First-principles data

rhombohedral ordered Ga<sub>0.875</sub>Al<sub>0.125</sub>P<sub>0.5</sub>As<sub>0.5</sub> in R3m, neutral Va<sub>As</sub> (site 1 of 4), supercell of 48 atoms by DFT-r2SCAN -> calculated energy gap between occupied and unoccupied states 0.000 eV
trigonal In<sub>3</sub>NP<sub>2</sub> in P3m1, neutral Va<sub>In</sub> (next to 1 N), 24-atom supercell under +0.8% (0001) biaxial strain ({111} of the parent cubic lattice) by HSE03 (remark: doubtful: the moment doesn't fit the electron count, so bands are partly filled on this k-mesh) -> calculated energy gap between occupied and unoccupied states 0.000 eV, total magnetization of the cell 1.998 μ_B, largest atomic spin magnetic moment 0.644 μ_B
triclinic KHTe in P1, I<sub>Te</sub> (6-fold site), substitution level 1/12 by HLE17 -> calculated energy gap between occupied and unoccupied states 0.000 eV
In5AlP2As4 in P3m1, Ti substituting for In (site 2 of 5), 5% Ti by DFT-HSE06 -> calculated energy gap between occupied and unoccupied states 0.972 eV, total magnetization of the cell 1 μ_B, largest atomic spin magnetic moment 0.882 μ_B
2H-MoSe2 in P63/mmc, V substituting for Mo, 25% V by HSE06+D3(BJ) -> calculated energy gap between occupied and unoccupied states 0.376 eV, total magnetization of the cell 0.998 μ_B, largest atomic spin magnetic moment 1.204 μ_B
TeO3 in R-3c, Li substituting for Te, 1 in 8 by HSE12s -> calculated energy gap between occupied and unoccupied states 0.595 eV, total magnetization of the cell 5 μ_B, largest atomic spin magnetic moment 0.674 μ_B
triclinic HfAt<sub>4</sub> in P-1, neutral Va<sub>At</sub> (1-fold site), supercell of 30 atoms by DFT-PBEsol -> calculated energy gap between occupied and unoccupied states 0.436 eV
monoclinic MgV<sub>2</sub>O<sub>6</sub> in C2/m, Sc<sub>V</sub>, substitution level 1/6 by DD-r2SCANH -> calculated energy gap between occupied and unoccupied states 3.793 eV
tetragonal In<sub>5</sub>Al<sub>2</sub>As<sub>7</sub> in I-4m2, neutral In<sub>Al</sub>, supercell of 28 atoms by optB86b-vdW -> calculated energy gap between occupied and unoccupied states 0.075 eV
rhombohedral Al<sub>6</sub>C<sub>3</sub>N<sub>2</sub> in R-3m, Cu<sub>Al</sub> (next to 3 C), 16.7% Cu substitution by DFT-HSE06 -> calculated energy gap between occupied and unoccupied states 0.000 eV
B-V<sub>2</sub>O<sub>5</sub> in C2/c, Cl<sub>O</sub> (site 1 of 3), 5% Cl substitution by DFT-HSE06 -> calculated energy gap between occupied and unoccupied states 1.293 eV, total magnetization of the cell 1 μ_B, largest atomic spin magnetic moment 0.697 μ_B
hexagonal ordered In<sub>0.5</sub>Ga<sub>0.5</sub>Se in P-6m2 by vdW-DF2 (remark: doubtful: the k-points may have missed a band edge, or a crossing of bands) -> calculated energy gap between occupied and unoccupied states 0.112 eV
Na2ScCrSe4 in P2/m, Co substituting for Cr, 1 in 4 by GAM -> calculated energy gap between occupied and unoccupied states 0.000 eV
NaHgPbSb in F-43m, Bi substituting for Pb, 12.5% Bi by DFT-HSE06 -> calculated energy gap between occupied and unoccupied states 0.000 eV
monoclinic Pb<sub>5</sub>SnS<sub>5</sub>Se in Pm, neutral Se<sub>S</sub> (site 5 of 5), supercell of 24 atoms by DFT (LDA) -> calculated energy gap between occupied and unoccupied states 0.017 eV
monoclinic ordered Ta<sub>0.5</sub>Nb<sub>0.5</sub>P in Pc, neutral Va<sub>Nb</sub> (site 2 of 2), supercell of 32 atoms by DFT (LDA) -> calculated energy gap between occupied and unoccupied states 0.000 eV
Cs4RbKSb2 in P-6m2 by DFT (LDA) -> calculated energy gap between occupied and unoccupied states 0.085 eV
monoclinic ordered In<sub>0.375</sub>Ga<sub>0.125</sub>Al<sub>0.5</sub>As in Pm, neutral Va<sub>As</sub> (site 8 of 8), supercell of 32 atoms by GAM -> calculated energy gap between occupied and unoccupied states 0.000 eV
famatinite-type In<sub>0.75</sub>Ga<sub>0.25</sub>As, neutral In<sub>Ga</sub>, supercell of 32 atoms by r2SCAN-L -> calculated energy gap between occupied and unoccupied states 0.061 eV
pilsenite (Bi<sub>4</sub>Te<sub>3</sub>) by DFT-r2SCAN -> calculated energy gap between occupied and unoccupied states 0.000 eV
monoclinic In<sub>5</sub>Al<sub>2</sub>As<sub>4</sub>Sb<sub>3</sub> in Cm, Zn<sub>Al</sub> (next to 3 As and 1 Sb), substitution level 1/6 by DFT (LDA) -> calculated energy gap between occupied and unoccupied states 0.000 eV
tetragonal ordered Sr<sub>0.5</sub>Ca<sub>0.5</sub>CuF<sub>4</sub> in I-4, neutral H<sub>i</sub>, supercell of 24 atoms by DFT-HSE06 -> calculated energy gap between occupied and unoccupied states 0.800 eV, total magnetization of the cell 3 μ_B, largest atomic spin magnetic moment 0.832 μ_B
M-type GdTaO4 in C2/c, Se substituting for Ta, 1 in 4 by DSH -> calculated energy gap between occupied and unoccupied states 3.137 eV, total magnetization of the cell 29 μ_B, largest atomic spin magnetic moment 6.990 μ_B
altaite (PbTe), Pd<sub>Pb</sub>, substitution level 1/16 by AM05 -> calculated energy gap between occupied and unoccupied states 0.000 eV
B20 CoSi, Ag<sub>Si</sub>, 3.12% Ag substitution by DFT (LDA) -> calculated energy gap between occupied and unoccupied states 0.000 eV
cubic SrLa<sub>2</sub>O<sub>4</sub> in Fd-3m, P<sub>O</sub>, substitution level 1/16 by HISS -> calculated energy gap between occupied and unoccupied states 1.749 eV, total magnetization of the cell 1 μ_B, largest atomic spin magnetic moment 0.608 μ_B
Cd2HgSTe2 in I-4m2 by DFT (LDA) -> calculated energy gap between occupied and unoccupied states 0.000 eV
zinc-blende InN, Se<sub>N</sub>, substitution level 1/16 by DFT-r2SCAN -> calculated energy gap between occupied and unoccupied states 0.000 eV
cubic ScRhZn<sub>4</sub> in F-43m, neutral Sc<sub>Rh</sub>, supercell of 24 atoms by TASK -> calculated energy gap between occupied and unoccupied states 0.000 eV
monoclinic ordered Cd<sub>0.75</sub>Hg<sub>0.25</sub>Se<sub>0.5</sub>Te<sub>0.5</sub> in Cm, Sb<sub>Te</sub> (next to 2 Cd and 2 Hg), substitution level 1/8 by DFT (LDA) -> calculated energy gap between occupied and unoccupied states 0.000 eV
orthorhombic In<sub>4</sub>NP<sub>3</sub> in Amm2, Si<sub>In</sub> (next to 4 P), substitution level 1/16 by DFT-HSE06 -> calculated energy gap between occupied and unoccupied states 0.000 eV
monoclinic InTe in C2/m, neutral Te<sub>In</sub> (site 3 of 3), supercell of 36 atoms by optB88-vdW -> calculated energy gap between occupied and unoccupied states 0.000 eV